Calculated properties

Q: What does SevenNet-0 (machine-learned potential) give for Zr3PO in R-3?
A: The cell volume per atom is 16.8 Å^3/atom.

Q: What does OFR2 give for tetragonal Ga2Au2Ce in I4/mmm?
A: The D(E) averaged from about 0.2 eV below to about 0.2 eV above EF is 0.879 states/eV per atom, the spin polarization ratio near the Fermi energy is 39.32 % and the maximum local spin moment is 0.858 μ_B.